DFT results

With SevenNet-0 (machine-learned potential), we obtain for Ti3NbNiCu3 (Pmm2) a cell volume per atom of 14 Å^3/atom.

With r2SCAN+rVV10, we obtain for a neutral interstitial helium atom (He_i) in KNa2P (Pmmn) (32-atom supercell, elemental reference states) (remark: doubtful: it includes the strain energy of another functional's geometry) a formation energy E_f of 0.3 eV.

With r2SCAN+rVV10, we obtain for Ni3Co2Pt (Pm) a calculated bandgap of 0.0 eV.

With DFT-PBEsol, we obtain for PtPd4 (I4/m) a cell volume per atom of 15 Å^3/atom.

Calculations on a sheet of PdV2Te6 with DFT-HSE06 yield an average DOS within approximately ±0.4 eV of the Fermi level of 0.256 states/eV per atom.

Calculations on La4Zn3Ga(11-20) surface (R-3m) (thickness t = 13.1 Å) with DFT-r2SCAN (remark: doubtful: the cell's symmetry or starting geometry may have kept it from a lower structure) yield a vacuum work function of 3.1 eV.

Calculations on gallium at the germanium position (Ga_Ge) (3-fold site) in LaPtGe2 (P2_1/m) (substituted fraction x = 1/16) with DFT-PBEsol yield a cell length a of 4.356 angstrom, a lattice constant b of 4.408 angstrom, a lattice constant c of 8.883 angstrom, an average distance from the dopant site to its 3 nearest neighbors of 2.481 angstrom and a volumetric strain based on volume per atom of 0.098 %.

With DFT-HSE06, we obtain for palladium at the copper position (Pd_Cu) (12-fold site) in Cu7Al6 (R-3m) (substituted fraction x = 1/28) (remark: doubtful: it includes the strain energy of another functional's geometry) an energy of substitution of -1.4 eV.

Calculations on Sr4IrPd(001) surface (C2/c) (thickness t = 12.8 Å) with DFT-HSE06 (remark: doubtful: it includes the strain energy of another functional's geometry) yield an E_surf of 0.4 J/m².

Calculations on a neutral Cs-on-Rb antisite in CsRbTe3 (Cc) (30-atom cell) with DFT-r2SCAN yield a calculated maximum bandgap in the neighbourhood of the Fermi energy of 0.742 eV and a calculated gap between the highest occupied and lowest unoccupied levels of 0.742 eV.

With DFT-r2SCAN, we obtain for Pt4PdNi5(101) surface (P4/mmm) (thickness t = 10.6 Å) a total magnetic moment per atom of 0.7 μB per atom.

Calculations on AuAg2Sn (I-4m2) with MACE-MPA-0 (machine-learned potential) yield a bulk modulus K of 74 GPa.

Calculations on Zr2CrZn(110) surface (P4/mmm) (thickness t = 6.9 Å) with DFT-r2SCAN yield an average nearest-neighbor distance of 2.805 angstrom, a height difference between the highest and lowest nuclei in the film of 4.801 angstrom and a minimum interatomic distance of 2.733 angstrom.

Calculations on the (100) surface of Hf4Ru3Ir (I4/mmm) (4.6 Å film) with HISS yield a vacuum work function of 4.2 eV.

Calculations on lead at the germanium position (Pb_Ge) in GeSb2Te4 (R3m) (substituted fraction x = 1/4) with DFT-HSE06 yield a calculated maximum bandgap in the neighbourhood of the Fermi energy of 0.347 eV and a calculated gap between the highest occupied and lowest unoccupied levels of 0.347 eV.

With DFT-PBEsol, we obtain for FePdNi (P-6m2) a total magnetic moment per atom of 1.3 μB per atom.